DFT results

Compound & Symmetry & Method & Shear modulus [GPa] & Young's modulus [GPa] & Poisson ratio & Density [g/cm³] & Hydrostatic bulk modulus [GPa] & Universal anisotropy index \\
\hline
beta-MgPd₃ & #221 & r²SCAN & 40.6 & 111 & 0.37 & 9.39 & 143 & 2.1 \\
intermetallic SrAg₂Al₅ & #71 & r²SCAN & 45.8 & 114 & 0.25 & 4.59 & 76.0 & 0.06 \\